Calculated properties

crystal  system  theory  remark  base-10 logarithm of the rate constant (s⁻¹) at 800 °C, with the adsorbed state as the initial state  base-10 logarithm of the rate constant (s⁻¹) at 1000 °C, with the adsorbed state as the initial state
clean silicon (001) 2×1 surface with one carbon atom in the nearest like top-layer site not bonded to the site  reaction GeH4(g) → GeH3* + H* (dissociative adsorption) at the two atoms of one dimer (bare Si and bare Si), 2.36 nm² cell  transition-state theory on r2SCAN+rVV10  this method missed its lab check on barriers  10.9  11.1